Computed values

r2SCAN+rVV10 predicts that a CdSn₄Te₅(01-14) slab (P3m1, no. 156) has a surface energy per unit area of 0.4 J/m2.
DFT (r2SCAN) predicts that a CsScHf₇O₁₆(1 0 1) slab (P1, no. 1) has a surface energy per unit area of 1.0 J/m2.
r2SCAN+rVV10 predicts that a Bi₂Se₃(1 1 1) slab (Fddd, no. 70) has a surface energy per unit area of 0.3 J/m2.
DFT (r2SCAN) gives the (912) surface of ZnBeS2 (Cm) a surface energy per unit area of 0.6 J/m2.
DFT (r2SCAN) gives a Nb₁₂Ge₃Sb(2 1 0) slab (Fm-3, no. 202) a surface energy per unit area of 2.1 J/m2.
r2SCAN+rVV10 gives a MgBr₂·6H₂O(0 0 1) slab (C2/m, no. 12) a surface energy per unit area of 0.2 J/m2.
DFT (r2SCAN) gives a Li₂Bi₂Nb₂O₉(0001) slab (P-3c1, no. 165) a surface energy per unit area of 0.0 J/m2.
DFT (r2SCAN) gives the (001) surface of PtB5P7O26 (P2) (remark: may be polar) a surface energy per unit area of 1.8 J/m2.
r2SCAN+rVV10 predicts that a Ga₄GeN₅(1 3 0) slab (I-4, no. 82) has a surface energy per unit area of 1.2 J/m2.
DFT (r2SCAN) predicts that a PbTi₃O₇(0 1 1) slab (P2₁/m, no. 11) has a surface energy per unit area of 0.7 J/m2.
DFT (r2SCAN) predicts that the (0 0 1) surface plane of VO(PO₄) (P4/nmm, no. 129) has a surface energy per unit area of 0.1 J/m2.
r2SCAN+rVV10 predicts that a KTlGa₂Te₃(0 0 1) slab (P2/m, no. 10) (remark: may be polar) has a surface energy per unit area of 0.7 J/m2.
DFT (r2SCAN) predicts that a Cu₇S₃Cl₄(0 0 1) slab (I-4m2, no. 119) has a surface energy per unit area of 0.1 J/m2.
DFT (r2SCAN) gives a Sr₃In₄Ga₂As₆(20-21) slab (P6₃mc, no. 186) (remark: may be polar) a surface energy per unit area of 0.7 J/m2.
DFT (r2SCAN) gives a Li₂AuAlAs₂(1 0 2) slab (I-42d, no. 122) a surface energy per unit area of 0.6 J/m2.
r2SCAN+rVV10 predicts that an AgGe₂P₃(1 0 1) slab (Imm2, no. 44) has a surface energy per unit area of 0.7 J/m2.
DFT (r2SCAN) gives a La₃Ni₂B₂N₃(1 1 4) slab (I4/mmm, no. 139) (nonmagnetic calculation) a surface energy per unit area of 1.2 J/m2.
DFT (r2SCAN) gives the (111) surface of AgGeAsSe3 (Cc) a surface energy per unit area of 0.3 J/m2.
r2SCAN+U gives the (10-10) surface plane of Cr(IO₃)(SeO₃) (P3, no. 143) a surface energy per unit area of 0.8 J/m2.
DFT (r2SCAN) predicts that a Cs₄Zn₇Sn₆Sb₁₀(11-20) slab (R3c, no. 161) (another cut of the same face) (remark: may be polar) has a surface energy per unit area of 0.5 J/m2.
DFT-PBEsol gives an AcIn₃(1 1 1) slab (Pm-3m, no. 221) a surface energy per unit area of 0.7 J/m2.
DFT (r2SCAN) gives a Pb₆TeO₁₂(10-11) slab (R3, no. 146) (remark: perhaps lowered by a distortion) a surface energy per unit area of 0.5 J/m2.
r2SCAN+rVV10 gives a ClO₃F(02-21) slab (R3m, no. 160) a surface energy per unit area of 0.1 J/m2.
DFT-PBEsol predicts that a Bi₂O₃(1 0 0) slab (Pbca, no. 61) has a surface energy per unit area of 0.2 J/m2.
r2SCAN+rVV10 gives an AlTeBr(0 0 1) slab (Pbca, no. 61) a surface energy per unit area of 0.1 J/m2.
r2SCAN+rVV10 predicts that the (100) surface of PbZrS3 (Pnma) has a surface energy per unit area of 0.7 J/m2.
r2SCAN+rVV10 predicts that a CsK₈Br(01-15) slab (P3m1, no. 156) has a surface energy per unit area of 0.1 J/m2.
DFT (r2SCAN) gives the (11-26) surface plane of tuite (Ca₃(PO₄)₂) a surface energy per unit area of 0.8 J/m2.
r2SCAN+rVV10 gives a NbO₂(1 0 0) slab (I4₁/a, no. 88) a surface energy per unit area of 1.5 J/m2.
DFT (r2SCAN) gives a MoTc₂Ge(1 0 1) slab (P4₂/mmc, no. 131) a surface energy per unit area of 2.0 J/m2.
DFT (r2SCAN) predicts that a MgTi₃N₄(1 0 0) slab (Pm-3m, no. 221) has a surface energy per unit area of 1.4 J/m2.
r2SCAN+rVV10 gives the (001) surface of CdZnSb4 (P41) a surface energy per unit area of 0.4 J/m2.